Computed values

antisite Sc (Si site, 5.4 Å deep) in Sc-terminated ScSi(010), axes c < a < b by RPBE on rescaled rev-vdW-DF2 geometries (remark: the same calculation in rev-vdW-DF2 missed its lab check on pure metals; run without spin, though it may be magnetic) => substitution energy (Sc taken from solid Sc, Si returned to solid Si) 3.11 eV
Li substituting for W in amorphous W36Si14N50, averaged over sites by PBEsol on r2SCAN geometries (remark: not checked against measurements; a learned potential made the glass; the glass settled further at some sites) => substitution energy (against bulk Li and bulk W) -0.94 eV
substitutional Rh impurity at a lattice site 4.5 Å beneath the (0001) surface of Ti by rev-vdW-DF2 (remark: this method missed its lab check on pure metals; magnetic, but relaxed without spin) => substitution energy (Rh taken from solid Rh, Ti returned to solid Ti) -1.09 eV
substitutional Pt impurity at a lattice site 4.4 Å beneath the (10-11) surface of Ru by BEEF-vdW on rescaled rev-vdW-DF2 geometries (remark: the same calculation in rev-vdW-DF2 missed its lab check on pure metals) => substitution energy (Pt taken from solid Pt, Ru returned to solid Ru) 0.03 eV